HfTi2S6 (space group C2/m) by DFT-r2SCAN => total (electronic + ionic) dielectric constant 83.6
YScBrCl2 (space group C2/m) by r²SCAN+rVV10 => total (electronic + ionic) dielectric constant 8.8
Ba2LaBiO6 (space group No. 12) by DFT-HSE06 => total (electronic + ionic) dielectric constant 24.8
CsNaCuI3 (space group No. 63) by r²SCAN+rVV10 => total (electronic + ionic) dielectric constant 6.1